Computed values

Mg$_3$Pd$_2$AuIn$_3$ in P$\bar{6}$2m, hexagonal by r2SCAN -> EFG V$_{zz}$ (Au) 19.4 ×10²¹ V/m², (V$_{xx}$ − V$_{yy}$)/V$_{zz}$ at the Au site 0.00, magnitude of the Au quadrupole coupling constant 256 MHz, max. NQR freq. (Au) 128 MHz
ScCoRh2C in P4/mmm by r2SCAN -> θ$_{CW}$ 67 K
CrNiPt$_2$ in Pmmm, orthorhombic by r2SCAN with spin–orbit coupling -> orbital moment of Ni for c-axis magnetisation 0.057 μB, Ni orbital magnetic moment (spin quantization axis along b) 0.047 μB
Zr5IrCu4 in P4/mmm by r2SCAN -> EFG V$_{zz}$ (Ir) -12.0 ×10²¹ V/m², (V$_{xx}$ − V$_{yy}$)/V$_{zz}$ at the Ir site 0.00, magnitude of the Ir quadrupole coupling constant 236 MHz, max. NQR freq. (Ir) 118 MHz
Ni$_2$IrSe$_4$ in Imma, orthorhombic by r2SCAN -> magnetic Curie temperature 161 K, MFA critical temperature T$_c$ 244 K, θ$_{CW}$ -276 K
amorphous Ti0.9Ta0.1O2.05 on GaN by r2SCAN (remark: a learned potential made the glass) -> density of the insulating layer 3.659 g/cm3, relative permittivity of the insulating film at optical frequencies 4.403
Pd(111) bonded to α-silicon nitride-type Si$_3$N$_4$(10$\bar{1}$0) by r2SCAN+rVV10 (remark: this method failed its lab check) -> work of interfacial separation per unit area 2.13 J/m2, effective work of adhesion min(W$_{sep}$, 2γ_metal) 2.13 J/m2
Hf9Mo4S in P63/mmc by r2SCAN -> elastic anisotropy index Aᵁ 2.9
LaAuGa in Imm2, orthorhombic, 197Au Mössbauer effect by r2SCAN -> Au Mössbauer ΔE$_Q$ 5.05 mm/s, EFG V$_{zz}$ (Au) 47.6 ×10²¹ V/m², (V$_{xx}$ − V$_{yy}$)/V$_{zz}$ at the Au site 0.11
Ba6IrTe2I3 in C2/m by r2SCAN+rVV10 -> volume 42.1 Å3/atom
NaBC6H3F5 in P21, electrons by HSE06 with spin–orbit coupling -> thermopower S with 1e+21 carriers/cm³ at 600 K -34 μV K⁻¹
Si0.25Ge0.75/Ge0.875Sn0.125 on Ge(001) by HSE06 with spin–orbit coupling (remark: the electron barrier from the first layer into the second missed its lab check) -> barrier height for electrons going from the first layer to the second layer 0.028 eV, theoretical bandgap of the second layer 0.461 eV